Computed values

Compound & Space group & Case & Method & Surface energy [J/m²] \\
\hline
Mo$_6$Nb$_2$W$_3$ (100) & #12 & 14.2 Å film & DFT-r2SCAN & 3.20 \\